Calculated properties

trigonal silver aluminum sulfide in P3m1; GGA-PBEsol; energy relative to the I$\bar{4}$2d phase 28.83 meV per atom
tetragonal copper indium diselenide in P$\bar{4}$m2; GGA-PBEsol; energy relative to the I$\bar{4}$2d phase 2.50 meV per atom
ZnGeAs2 in P-4m2; PET-MAD-S 1.6 (machine-learned potential); energy relative to the I$\bar{4}$2d phase 18.13 meV per atom
CuInS2 in R3m; GGA-PBEsol (remark: doubtful: it includes the strain energy of another functional's geometry); energy relative to the I$\bar{4}$2d phase 59.52 meV per atom